Simulation summary

[r2SCAN] strontium palladium platinum antimonide Sr₂PdPt₄Sb₃ (P4̄m2): states at the Fermi level = 0.50 per eV per atom
[HSE06] rubidium strontium osmium oxide RbSrOs₂O₈ (C2/m): calculated gap of one spin = 1.88 eV
[r2SCAN] intermetallic Y₃Au₂In₉ (Immm): nearest neighbours (In–In) = 2.83 Å, nearest neighbours (Au–In) = 2.89 Å, nearest neighbours (Y–Au) = 3.19 Å, nearest neighbours (Y–In) = 3.25 Å
[r2SCAN shifted to the HSE06 gap] Li3ScP2 (P-3m1): refractive index at long wavelengths = 3.27, electronic permittivity = 10.7, refractive index at 589 nm = 4.13, birefringence at long wavelengths = 0.016, birefringence at 589 nm = 0.484, onset of direct absorption at 1 per μm = 1.72 eV
[r2SCAN+rVV10 shifted to the HSE06 gap] AgHg5O6 (P-1): calculated onset above band gap = 0.28 eV, onset of direct absorption at 10 per μm = 1.73 eV, direct absorption at 589 nm = 5.2 per μm, efficiency of an ideal solar cell 0.5 μm thick by direct absorption = 23.5 %
[r2SCAN+rVV10] TlMgAsO4·6H2O (Pmn21): mean Bader charge (Tl) = 0.83 e, mean Bader charge (Mg) = 1.78 e, mean Bader charge (H) = 0.64 e, mean Bader charge (As) = 2.80 e, mean Bader charge (O) = -1.31 e
[r2SCAN] scandium iridium silicide ScIr₂Si₂ (I4/mmm): elastic constant (C11) = 336 GPa, elastic constant (C12) = 159 GPa, elastic constant (C13) = 117 GPa, elastic constant (C33) = 350 GPa, elastic constant (C44) = 81.2 GPa, elastic constant (C66) = 152 GPa
[r2SCAN] intermetallic MnRhPd₁₄ (Amm2): field gradient Vzz (Mn) = 0.89 ×10²¹ V/m², field gradient's asymmetry (Mn) = 0.03, quadrupole coupling size (Mn) = 7.13 MHz, highest NQR line (Mn) = 2.14 MHz, field gradient Vzz (Rh) = -4.54 ×10²¹ V/m², field gradient's asymmetry (Rh) = 0.65